Computed values

Within DFT-r2SCAN, Y4NiAl3 (P4/mmm) is found to have a ρ × λ (worst axis) of 46.3 ×10⁻¹⁶ Ω m².
MoO7Sr3Ti (Imm2, No. 44) was studied in r2SCAN+U, where its avg. Bader vol. (Sr) equals 16.4 Å^3, its avg. Bader vol. (Ti) equals 6.7 Å^3, its avg. Bader vol. (Mo) equals 9.9 Å^3 and its avg. Bader vol. (O) equals 13.5 Å^3.
Within r2SCAN+U, CoNa3O8Pd3 (C2/m, No. 12) is found to have a density of states effective mass for electrons of 1.2 m0, an effective density of states in the conduction band at 300 K of 3.5e+19 cm^-3, a spacing of the two lowest conduction bands in the spin channel of the CBM of 0.03 eV, a hole mass of 4.8 m0, a m*_DOS,h of 4.8 m0 and a valence band effective density of states Nv at 300 K of 2.7e+20 cm^-3.
BaIn6Sn (P4/mmm, No. 123) was studied in DFT-r2SCAN, where its intraband plasma frequency equals 4.84 eV, its r.m.s. Fermi speed equals 8.35 ×10⁵ m/s, its bulk resistivity × electron mean free path equals 19.3 ×10⁻¹⁶ Ω m², its plasma frequency along the direction where it is lowest equals 2.34 eV, its maximum plasma energy ħω_p equals 5.69 eV and its product of resistivity and electron mean free path along the most favourable axis equals 14.6 ×10⁻¹⁶ Ω m².
Cu2GaSc4Zn (R-3m, No. 166) was studied in DFT-r2SCAN, where its formation energy per atom equals -0.41 eV/atom.
Within DFT-r2SCAN, BGeNb3 (Cmcm, No. 63) is found to have a CIE L* of 76, a CIELAB a* of 1, a b* value of 3 and a chroma C* of 3.
Ge4Nb3Tb2 (Pnma, No. 62) was studied in DFT-r2SCAN, where its 5d-projected electron count per Tb site in the occupied bands equals 2.3, its terbium 5d band centre (filled states only, Fermi level at zero) equals -2.40 eV, its 4d-projected electron count per Nb site in the occupied bands equals 4.3, its niobium 4d band centre (filled states only, Fermi level at zero) equals -2.00 eV, its 4s-projected electron count per Ge site in the occupied bands equals 1.3 and its germanium 4s band centre (filled states only, Fermi level at zero) equals -8.94 eV.
Within DFT-r2SCAN, CuNaS2SeTi (Cmcm, No. 63) is found to have an intraband plasma frequency of 0.83 eV, a r.m.s. Fermi speed of 1.87 ×10⁵ m/s, a bulk resistivity × electron mean free path of 156 ×10⁻¹⁶ Ω m², a plasma frequency along the direction where it is lowest of 0.22 eV, a maximum plasma energy ħω_p of 1.29 eV and a product of resistivity and electron mean free path along the most favourable axis of 65.4 ×10⁻¹⁶ Ω m².